Simulation summary

CaCo₅ [P6/mmm] | r2SCAN | energy of formation: 0.08 eV per atom
MoPt [P4/mmm] | r2SCAN | energy of formation: -0.28 eV per atom
L12-ordered CuAu₃ | r2SCAN | energy of formation: -0.02 eV per atom [measured: CuAu3 (phase not stated): formation enthalpy = -16.1 kJ/mol (298 K)]
KEuCu2Te4 [P4mm] | r2SCAN+rVV10 | energy of formation: -0.79 eV per atom
Ca2Rh3O8 [R-3m] | r2SCAN | energy of formation: -1.66 eV per atom
Be₂Ni₃F₁₃ [P1̄] | r2SCAN+U | energy of formation: -2.37 eV per atom
Gd(SeO₃)F [P2₁/m] | r2SCAN | energy of formation: -2.52 eV per atom
BaIrP [P213] | r2SCAN | energy of formation: -1.09 eV per atom